First-principles data

Task: estimate the DFT-PBEsol result for CdSnSTe in I-4m2.
Answer: reflectance at 589 nm 55.68 %, refractive index at 589 nm 3.632, extinction coefficient at 589 nm 3.365, refractive index at 193 nm 1.359 and extinction coefficient at 193 nm 1.858

Q: What does DFT-PBEsol give for NiCo2Sn2 in Pmma?
A: The reflectance at 589 nm is 44.14 %, the refractive index at 589 nm is 2.709, the extinction coefficient at 589 nm is 2.375, the refractive index at 193 nm is 1.588 and the extinction coefficient at 193 nm is 2.407.

Experiment gives Cr (Im-3m) a refractive index of 3.1 (at 630 nm).
Q: What does OFR2 give for Cr in Im-3m?
A: The reflectance at 589 nm is 64.19 %, the refractive index at 589 nm is 4.899, the extinction coefficient at 589 nm is 4.464, the refractive index at 193 nm is 0.588 and the extinction coefficient at 193 nm is 2.235.

Task: estimate the DFT-PBEsol result for TiTa4W5 in P4/mmm.
Answer: reflectance at 589 nm 51.84 % and refractive index at 193 nm 1.182

Task: estimate the DFT (r2SCAN) result for ZrRuSi in P-62m (under +1.2% shear between [1-100] and [0001]).
Answer: reflectance at 589 nm 54.01 %, refractive index at 589 nm 4.285, extinction coefficient at 589 nm 3.055, refractive index at 193 nm 1.772 and extinction coefficient at 193 nm 1.797

Task: estimate the EV93 result for TiAu3 in Pmmn.
Answer: reflectance at 589 nm 45.72 %, refractive index at 589 nm 3.239, extinction coefficient at 589 nm 2.429, refractive index at 193 nm 1.116 and extinction coefficient at 193 nm 1.948

Task: estimate the DFT (r2SCAN) result for In4Al2N3As3 in P3m1.
Answer: reflectance at 589 nm 23.86 %, refractive index at 589 nm 2.880, extinction coefficient at 589 nm 0.274, refractive index at 193 nm 1.891 and extinction coefficient at 193 nm 2.265

As measured, CuAlTe2 (chalcopyrite, I-42d) has a refractive index of 3.3.
Task: estimate the GAM result for copper aluminum telluride (CuAlTe2) in R3m.
Answer: reflectance at 589 nm 30.29 %, refractive index at 589 nm 3.349, extinction coefficient at 589 nm 0.548, refractive index at 193 nm 1.400 and extinction coefficient at 193 nm 2.151

Task: estimate the DFT (r2SCAN) result for NbRuMo6 in P4/mmm.
Answer: reflectance at 589 nm 64.03 %, refractive index at 589 nm 3.938 and refractive index at 193 nm 0.985

Q: What does SCAN give for TaIr in Pm-3m?
A: The reflectance at 589 nm is 75.17 %, the refractive index at 589 nm is 0.891, the extinction coefficient at 589 nm is 3.283, the refractive index at 193 nm is 2.207 and the extinction coefficient at 193 nm is 2.535.

Q: What does DFT (r2SCAN) give for ordered CdSnS0.5Te1.5 in P4mm (same cell size and shape as Pb2Sn2STe3)?
A: The reflectance at 589 nm is 47.06 %, the refractive index at 589 nm is 3.522, the refractive index at 193 nm is 1.161 and the extinction coefficient at 193 nm is 1.623.

Task: estimate the DFT-PBEsol result for Ba2AgB2O6 in C2/m.
Answer: reflectance at 589 nm 9.333 %, refractive index at 589 nm 1.847, extinction coefficient at 589 nm 0.209, refractive index at 193 nm 2.358 and extinction coefficient at 193 nm 0.431

Q: What does DFT-PBEsol give for Pb3ZnS4 in P-43m?
A: The reflectance at 589 nm is 31.13 %, the refractive index at 589 nm is 3.250, the extinction coefficient at 589 nm is 0.903, the refractive index at 193 nm is 1.328 and the extinction coefficient at 193 nm is 1.678.

Q: What does DFT (r2SCAN) give for Mo4SiC2P in P-6m2?
A: The reflectance at 589 nm is 63.35 %, the refractive index at 589 nm is 2.459, the refractive index at 193 nm is 2.404 and the extinction coefficient at 193 nm is 2.537.

Task: estimate the DFT (LDA) result for AsP3 in R3m (biaxial ε_∥ = -2.25%, (0001) plane).
Answer: reflectance at 589 nm 34.99 %, refractive index at 589 nm 3.828, extinction coefficient at 589 nm 0.492, refractive index at 193 nm 1.889 and extinction coefficient at 193 nm 2.282

Q: What does DFT-PBEsol give for VBSbO in P4/nmm (same cell size and shape as VBAsO)?
A: The reflectance at 589 nm is 57.53 %, the refractive index at 589 nm is 2.808, the extinction coefficient at 589 nm is 3.456, the refractive index at 193 nm is 1.283 and the extinction coefficient at 193 nm is 1.961.

Task: estimate the DFT (r2SCAN) result for Hf2V3Cu in R-3m.
Answer: reflectance at 589 nm 61.99 % and refractive index at 193 nm 1.212

Task: estimate the hybrid DFT (HSE06) result for Hg3ZnS2Se2 in Cmm2.
Answer: reflectance at 589 nm 24.72 %, refractive index at 589 nm 2.919, extinction coefficient at 589 nm 0.389, refractive index at 193 nm 2.223 and extinction coefficient at 193 nm 1.607

Task: estimate the GAM result for SnAsTe3 in P21/m.
Answer: reflectance at 589 nm 55.95 %, refractive index at 589 nm 3.983, extinction coefficient at 589 nm 3.367, refractive index at 193 nm 0.823 and extinction coefficient at 193 nm 1.803

Q: What does HSE06+BSE give for H2Ca2O3 in P-3m1 (-1.6% uniaxial strain along [11-20])?
A: The reflectance at 589 nm is 8.763 % and the refractive index at 589 nm is 1.841.

Q: What does DFT (r2SCAN) give for AlB2-type magnesium diboride in P6/mmm?
A: The reflectance at 589 nm is 48.54 %, the extinction coefficient at 589 nm is 1.951, the refractive index at 193 nm is 2.228 and the extinction coefficient at 193 nm is 1.333.

Task: estimate the DFT (r2SCAN) result for Rh3Sn4 in R-3m.
Answer: reflectance at 589 nm 56.36 %, refractive index at 589 nm 2.395, extinction coefficient at 589 nm 3.229, refractive index at 193 nm 1.393 and extinction coefficient at 193 nm 2.562

Q: What does LAK give for Rb2SbSeCl5 in I4mm?
A: The reflectance at 589 nm is 8.698 %, the refractive index at 589 nm is 1.836, the extinction coefficient at 589 nm is 0.031, the refractive index at 193 nm is 2.387 and the extinction coefficient at 193 nm is 1.069.

Q: What does DFT-PBEsol give for Ti2Zr2O in P4/mmm (-1.6% biaxial strain in the (110) plane)?
A: The reflectance at 589 nm is 61.31 %, the refractive index at 589 nm is 3.276, the extinction coefficient at 589 nm is 3.948, the refractive index at 193 nm is 1.063 and the extinction coefficient at 193 nm is 1.855.